Ba₃DyInS₆ [R-3c] / r2SCAN+rVV10 shifted to the HSE06 gap / RI (long-wavelength limit): 2.33 / high-frequency dielectric constant ε∞: 5.41 / n at 589 nm: 2.44 / double refraction at long wavelengths: 0.084 / Δn(589 nm): 0.111 / Abbe number: 15
KNaLaBiO₅ [P4/nmm] / r2SCAN meta-GGA / first-neighbor distance r(Bi–O): 1.99 Å / first-neighbor distance r(Na–O): 2.22 Å / first-neighbor distance r(La–O): 2.55 Å / first-neighbor distance r(K–O): 2.96 Å
Sr2CuZn3Ge4 [P-4m2] / r2SCAN meta-GGA / formation enthalpy: -0.40 eV atom⁻¹
Sr₈Ca₃ [C2/m] / r2SCAN meta-GGA / average Bader volume of Sr: 44.1 Å³ / average Bader volume of Ca: 76.2 Å³
Hf₄CuAlN₂ [P-6m2] / r2SCAN meta-GGA / mean interband ε″ (800–2500 nm): 33
BaPt₂CuZn₄ [R-3m] / r2SCAN meta-GGA / first-neighbor distance r(Cu–Zn): 2.42 Å / first-neighbor distance r(Pt–Zn): 2.57 Å / first-neighbor distance r(Ba–Zn): 3.34 Å
CsMnTiOF₅ [Imma] / r2SCAN+U / hole eff. mass (b direction): 7.3 mₑ / a-axis hole effective mass: 20 mₑ
Sc4C2S [Cmcm] / r2SCAN meta-GGA / bulk modulus K: 120 GPa
C15H13ClN2S [P-1] / r2SCAN+rVV10 / electron DOS mass mde: 3.5 mₑ / CB effective density of states at 300 K: 1.7e+20 cm^-3 / splitting between the lowest and second-lowest conduction bands: 0.10 eV / hole effective mass: 7.7 mₑ / valence-band density-of-states effective mass: 8.4 mₑ / Nv at 300 K: 6.1e+20 cm^-3
C9H20N2O4 [P21] / HSE06 hybrid DFT / theoretical band-gap energy: 6.75 eV
BiCuF6 [R-3] / r2SCAN+U / magnetization M: 0.00 Bohr magnetons per atom
Cd5TeS4 [R3m] / r2SCAN+rVV10 shifted to the HSE06 gap / refractive index at 589 nm (E ⊥ c): 2.61 / n (E ∥ c, λ = 589 nm): 2.68
LaPtCuGe2 [P4/nmm] / r2SCAN meta-GGA / real part of the dielectric function at 633 nm: 1.2 / Im(ε) at 633 nm: 14
Au6ZnGa2 [C2/m] / r2SCAN meta-GGA / small-sphere absorption in water over the 400–700 nm range: 16 μm²/μm³ / small-sphere absorption in water over the 700–1350 nm range: 2.3 μm²/μm³
Sr3AlSb3 [Cmce] / r2SCAN+rVV10 / Pugh ratio (K/G): 1.82 / longitudinal wave velocity: 3.83 km/s / shear wave velocity: 2.16 km/s / vm: 2.40 km/s / θD: 220 K / minimal lattice thermal conductivity (k_min): 0.43 W/m-K
Zr₂PTe [P6₃/mmc] / r2SCAN meta-GGA / reflection dip wavelength λ_dip: 410 nm / minimum reflectance of the dip: 35 %
Bi₂CuO₄ [P4/ncc] / r2SCAN meta-GGA / average Bader volume of Bi: 21.0 Å³ / average Bader volume of Cu: 10.6 Å³ / average Bader volume of O: 13.3 Å³
La₈NiRh₂C [P2/m] / r2SCAN meta-GGA / 5d orbital population per La atom (occupied states): 2.1 / occupied La 5d band center relative to the Fermi level: -1.69 eV / 4f orbital population per La atom (occupied states): 0.2 / occupied La 4f band center relative to the Fermi level: -1.79 eV / 3d orbital population per Ni atom (occupied states): 8.8 / occupied Ni 3d band center relative to the Fermi level: -2.30 eV
VPd₅Cu₂ [Pbam] / r2SCAN meta-GGA / formation enthalpy: -0.17 eV atom⁻¹
NaCl₂F₈ [C2/c] / r2SCAN shifted to the HSE06 gap / theoretical excess of the optical onset over the energy gap: 0.06 eV / optical absorption edge at 10 μm⁻¹ (direct transitions only): 1.35 eV / direct absorption coefficient at 589 nm: 0.42 per μm / ideal solar cell efficiency η (thickness L = 0.5 μm, direct absorption): 19.2 %
CaPt₂ZnSi₂ [P-3m1] / HSE06 hybrid DFT / theoretical band-gap energy: 0.00 eV
Ti₄Mo₂Si₃C₃ [C2/c] / r2SCAN meta-GGA / average net Bader charge per Ti atom: 1.53 e / average net Bader charge per Mo atom: 0.83 e / average net Bader charge per Si atom: -0.82 e / average net Bader charge per C atom: -1.77 e
Li₂AgCuS₂ [Ibam] / r2SCAN meta-GGA / EFG tensor eigenvalue Vzz for Li: -0.036 ×10²¹ V/m² / Li quadrupolar asymmetry parameter ηQ: 0.32 / size of the Li NMR quadrupolar coupling CQ: 0.035 MHz / highest ν_NQR(Li): 0.018 MHz / EFG tensor eigenvalue Vzz for Ag: 1.37 ×10²¹ V/m² / Ag quadrupolar asymmetry parameter ηQ: 0.13
CaPd₂GaSi [P4/nmm] / r2SCAN meta-GGA / plasma frequency ωp: 5.55 eV / root mean square (RMS) electron velocity on the Fermi surface: 6.40 ×10⁵ m/s / ρλ: 10.7 ×10⁻¹⁶ Ω m² / lowest plasma frequency ωp: 4.90 eV / ħω_p (max): 5.85 eV / ρ × λ (best axis): 9.18 ×10⁻¹⁶ Ω m²
BaSr(SeO4)2 [R-3] / r2SCAN shifted to the HSE06 gap / refractive index at 589 nm (E ⊥ c): 1.73 / n (E ∥ c, λ = 589 nm): 1.72
Cs₂Ho₂PaS₆ [C2/m] / r2SCAN+rVV10 / cell volume per atom: 31.0 A^3/atom
HfPd₂ [Cmcm] / r2SCAN meta-GGA / average net Bader charge per Hf atom: 1.77 e / average net Bader charge per Pd atom: -0.89 e
Na₃Sc₂UTe₆ [C2/m] / r2SCAN+rVV10 / 3d orbital population per Sc atom (occupied states): 1.6 / occupied Sc 3d band center relative to the valence band maximum: -2.91 eV / 6d orbital population per U atom (occupied states): 2.1 / 5f orbital population per U atom (occupied states): 3.2 / occupied U 5f band center relative to the valence band maximum: -0.15 eV / 5s orbital population per Te atom (occupied states): 1.7
Rb₃KRu₂O₈ [P-3m1] / r2SCAN meta-GGA / average Bader volume of Rb: 26.8 Å³ / average Bader volume of K: 17.9 Å³ / average Bader volume of Ru: 12.8 Å³ / average Bader volume of O: 18.7 Å³
RbMgBe₃F₉ [P-6c2] / HSE06 hybrid DFT / theoretical minimum direct band gap: 9.66 eV / theoretical E_gap with SO coupling: 9.57 eV
La₃InGe₂ [Immm] / r2SCAN meta-GGA / interband imaginary permittivity ε″ at 3 eV: 12 / interband imaginary permittivity ε″ at 5 eV: 8.4
Zr₃ON [R-3] / r2SCAN meta-GGA / real part of the dielectric function at 633 nm: 0.47 / Im(ε) at 633 nm: 16